Simulation summary

| Compound | Space group | Method | Result |
|---|---|---|---|
| monoclinic Pd2PtAu2 | C2/m | r2SCAN meta-GGA | electrons per atom (filled shells, Pd 4d) 9.3; band centre from the Fermi level (filled shells, Pd 4d) -2.28 eV; electrons per atom (filled shells, Pt 5d) 9.1; band centre from the Fermi level (filled shells, Pt 5d) -2.45 eV; electrons per atom (filled shells, Au 5d) 9.7; band centre from the Fermi level (filled shells, Au 5d) -4.01 eV |
| hexagonal ScCoSb | P-62m | r2SCAN meta-GGA | electrons per atom (filled shells, Sb 5p) 3.9; band centre from the Fermi level (filled shells, Sb 5p) -3.94 eV |
| monoclinic CrCoP2 | P21/m | r2SCAN meta-GGA | electrons per atom (filled shells, Cr 3d) 5.1; band centre from the Fermi level (filled shells, Cr 3d) -2.55 eV; electrons per atom (filled shells, Co 3d) 7.9; band centre from the Fermi level (filled shells, Co 3d) -2.53 eV; electrons per atom (filled shells, P 3p) 3.7; band centre from the Fermi level (filled shells, P 3p) -4.48 eV |
| orthorhombic CsCuAm2Se4 | Cmcm | r²SCAN+rVV10 | electrons per atom (filled shells, Cs 5p) 6.0; band centre from the Fermi level (filled shells, Cs 5p) -8.32 eV; electrons per atom (filled shells, Cu 3d) 9.7; band centre from the Fermi level (filled shells, Cu 3d) -2.29 eV; electrons per atom (filled shells, Am 6d) 1.9; electrons per atom (filled shells, Am 5f) 6.5 |
| BaPdMoO6 | P312 | r2SCAN meta-GGA | electrons per atom (filled shells, O 2p) 4.9; band centre from the valence band top (filled shells, O 2p) -2.83 eV |
| FePd3Pt12 | P4/mmm | r2SCAN meta-GGA | electrons per atom (filled shells, Fe 3d) 6.3; band centre from the Fermi level (filled shells, Fe 3d) -4.12 eV; electrons per atom (filled shells, Pd 4d) 9.2; band centre from the Fermi level (filled shells, Pd 4d) -2.84 eV; electrons per atom (filled shells, Pt 5d) 8.9; band centre from the Fermi level (filled shells, Pt 5d) -3.40 eV |
| Cd3Zn3(BO3)4 | R3 | r2SCAN meta-GGA | electrons per atom (filled shells, O 2p) 5.1; band centre from the valence band top (filled shells, O 2p) -3.12 eV |
| tetragonal ScZrRhZn | P4mm | r2SCAN meta-GGA | electrons per atom (filled shells, Sc 3d) 1.9; band centre from the Fermi level (filled shells, Sc 3d) -2.09 eV; electrons per atom (filled shells, Zr 4d) 3.2; band centre from the Fermi level (filled shells, Zr 4d) -2.14 eV; electrons per atom (filled shells, Rh 4d) 8.4; band centre from the Fermi level (filled shells, Rh 4d) -3.01 eV |
| monoclinic ordered SrGe0.5Si0.5 | P21/m | r2SCAN meta-GGA | electrons per atom (filled shells, Ge 4s) 1.6; band centre from the Fermi level (filled shells, Ge 4s) -8.64 eV; electrons per atom (filled shells, Ge 4p) 3.6; band centre from the Fermi level (filled shells, Ge 4p) -2.53 eV; electrons per atom (filled shells, Si 3p) 3.5; band centre from the Fermi level (filled shells, Si 3p) -2.42 eV |
| tetragonal La2InGa4Al3 | P-4m2 | r2SCAN meta-GGA | electrons per atom (filled shells, Al 3p) 2.0; band centre from the Fermi level (filled shells, Al 3p) -3.98 eV |
| orthorhombic MnTaTe2 | Cmce | r²SCAN+rVV10 | electrons per atom (filled shells, Mn 3d) 5.7; band centre from the Fermi level (filled shells, Mn 3d) -2.81 eV; electrons per atom (filled shells, Ta 5d) 4.2; band centre from the Fermi level (filled shells, Ta 5d) -2.64 eV; electrons per atom (filled shells, Te 5s) 1.8; band centre from the Fermi level (filled shells, Te 5s) -11.98 eV |
| tetragonal La2Cu2Al | P4/mbm | r2SCAN meta-GGA | electrons per atom (filled shells, Al 3p) 2.2; band centre from the Fermi level (filled shells, Al 3p) -1.56 eV |